Calculations on Ni replacing Si in zinc-blende Si0.5Ge0.5 (an ordered alloy, charge -2, spin 1, about C3v symmetry, nucleus: Ni with 4 Ge at 2.33 Å, part of the defect and with the most spin) with HSE06 (remark: transition-metal guests' couplings missed their lab check; the orbital term is left out, and may be large) yield an axial nickel-61 hyperfine coupling constant b (convention A∥ = a + 2b) of 12.9 MHz.
Calculations on Ni replacing Ti in rutile TiO2 (charge -2, spin 1, about D2h symmetry, nucleus: Ni with 6 O at 2.04 to 2.05 Å, part of the defect and with the most spin) with r²SCAN on HSE06 geometries (remark: transition-metal guests' couplings missed their lab check; the orbital term is left out, and may be large) yield an axial nickel-61 hyperfine coupling constant b (convention A∥ = a + 2b) of -3.55 MHz.
With HSE06, we obtain for Ni on B's site in BN in F-43m (charge -1, spin 1, about Cs symmetry, nucleus: Ni with 4 N at 1.81 to 1.82 Å, part of the defect and with the most spin) (remark: transition-metal guests' couplings missed their lab check; the orbital term is left out, and may be large) an axial nickel-61 hyperfine coupling constant b (convention A∥ = a + 2b) of 20.4 MHz.
With r²SCAN on HSE06 geometries, we obtain for Ni replacing Zr in monoclinic ZrO2 (charge +2, spin 1, about C1 symmetry, nucleus: Ni with 6 O at 1.84 to 2.00 Å, part of the defect, 1.92 Å from the atom with the most spin) (remark: transition-metal guests' couplings missed their lab check; a lower, rearranged state exists; the orbital term is left out, and may be large) an axial nickel-61 hyperfine coupling constant b (convention A∥ = a + 2b) of 1.36 MHz.